formula	symmetry	theory	DOS at the Fermi level (SOC included) [per eV per atom]
monoclinic Ba4Pt2Zn	Cm, monoclinic	DFT-r2SCAN	0.64
monoclinic Pd2Pt3Sb2	C2/m, monoclinic	DFT-r2SCAN	0.42